Si: silicon with 2 Pd and 1 H added, in charge state +1, structure ab8bb4 by PBEsol => energy change from the start -0.42 eV